Computed values

Task: estimate the r²SCAN result for SrLaPt2 (Amm2).
Answer: formation energy -1.07 eV per atom